DFT results

compound & functional & result \\
\hline
dissolved hydrogen in copper containing 500 parts per million scandium at 280 °C & our DFT code (LDA) & hopping barrier 0.406 eV; trap binding energy (E$_{B}$) 0.0865 eV; log10 of the apparent diffusivity in m²/s -9.983 \\
H in Cu with 200 ppm Y at 300 °C & VASP (PBEsol) & hopping barrier 0.410 eV; trap binding energy (E$_{B}$) 0.0874 eV; log₁₀[K$_{S}$,app/(mol m⁻³ Pa^−½)] -2.91; log₁₀ of the permeability Φ in mol/(m·s·Pa^0.5) -12.79 \\
H in Cu with 1000 ppm vacancies at 425 °C & VASP (PBEsol) & hopping barrier 0.410 eV; trap binding energy (E$_{B}$) 0.283 eV; log10 of the apparent diffusivity in m²/s -9.527; log₁₀ of the permeability Φ in mol/(m·s·Pa^0.5) -11.78 \\
dissolved hydrogen in copper containing 100 parts per million titanium at 240 °C & VASP (PBEsol) & hopping barrier 0.410 eV; trap binding energy (E$_{B}$) 0.100 eV; log₁₀[K$_{S}$,app/(mol m⁻³ Pa^−½)] -3.14; log₁₀ of the permeability Φ in mol/(m·s·Pa^0.5) -13.45 \\
D in Cu with 220 ppm Rh at 160 °C & PBE & hopping barrier 0.341 eV; trap binding energy (E$_{B}$) 0.194 eV \\